Computed values

non-crystalline InGaZnO4 carrying 6.9 OH per nm² of surface, surface Ga atom (bonded to 3 O, and to N of the adsorbate; 1.1 Å below the adsorbate-free surface's top heavy atom) beside the adsorbed product of the step O-Zr(C5H5)(NMe2)2* + H2O → O-Zr(C5H5)(NMe2)(OH)* + HNMe2 (earlier: ZrCp(NMe2)3 binds at O-H and loses NMe2 as HNMe2), coverage 0.86 per nm²
functional: HSE06 ΔSCF on r2SCAN+rVV10 geometries
remark: its lab check passed, but had no case like this; one small patch, and a learned potential made the glass; the surface is metastable, as it has a lower form; its calibration, in a metal, may not carry over; the product may have lower forms
BE(Ga 2p3/2) relative to E_vac of the surface prior to adsorption (single-line experimental calibration): 1122.05 eV

bare GaN(10-10) surface, surface Ga atom (bonded to 3 N, and to Cl of the adsorbate; level with the adsorbate-free surface's top heavy atom; one of 2 alike) beside intact adsorbed ZrCl4, coverage 1.01 per nm²
functional: HSE06 ΔSCF on r2SCAN+rVV10 geometries
remark: its lab check passed, but had no case like this; its calibration, in a metal, may not carry over
BE(Ga 2p3/2) relative to E_vac of the surface prior to adsorption (single-line experimental calibration): 1121.94 eV

bare GaAs(110), surface Ga atom (bonded to 3 As, and to N of the adsorbate; 0.2 Å below the adsorbate-free surface's top heavy atom) beside intact adsorbed HfCp(NMe2)3, coverage 0.74 per nm²
functional: r2SCAN ΔSCF on r2SCAN+rVV10 geometries
remark: its lab check passed, but had no case like this; its calibration, in a metal, may not carry over
BE(Ga 2p3/2) relative to E_vac of the surface prior to adsorption (single-line experimental calibration): 1121.71 eV

bare (010) face of beta-Ga2O3, surface Ga atom (bonded to H and 3 O; 0.1 Å above the adsorbate-free surface's top heavy atom) beside reacted SiH4 (split into SiH3 (on O) and H (on Ga)), coverage 0.73 per nm²
functional: r2SCAN ΔSCF on r2SCAN+rVV10 geometries
remark: its lab check passed, but had no case like this; the surface is metastable, as it has a lower form; its calibration, in a metal, may not carry over; other products may be lower
BE(Ga 2p3/2) relative to E_vac of the surface prior to adsorption (single-line experimental calibration): 1123.17 eV